the reactant complex of the gas-phase ligand exchange Ta(CH3)2Cl3 + Al(CH3)3 → Ta(CH3)3Cl2 + Al(CH3)2Cl, singlet / ωB97X-D3(BJ) / scissile Ta–Cl bond distance: 2.38 angstrom / MBO(Ta–Cl) for the bond broken during the reaction: 0.90 / scissile Al–C bond distance: 1.97 angstrom / MBO(Al–C) for the bond broken during the reaction: 1.04 / d(Ta–C) for the bond formed by the reaction: 4.27 angstrom / MBO of the Ta–C bond that forms in the reaction: 0.00